Crystal; Symmetry; Method; Remark; Bulk modulus B0 [GPa]
MgSrS₂O₈; R3̄, no. 148; PBEsol; -; 60
TaAlCa₂O₆; Fm3̄m, no. 225; SevenNet-0+D3(BJ) (machine-learned potential); -; 184
InRu2Al3; P4/mmm; PET-OMAD-S (machine-learned potential); doubtful: it relaxed to a cell whose proportions differ from the given one's by over 8%; 101
BiRuSe; P2₁/c, no. 14; PET-OMat-S (machine-learned potential); -; 108